With HSE, we obtain for substitutional Cd on the Ge site (Cd_Ge) in alpha-germanium telluride a d_NN(Cd–Te) at q = 0 of 2.88 Å and a Cd displacement from the ideal lattice site, charge state 0 of 0.06 Å.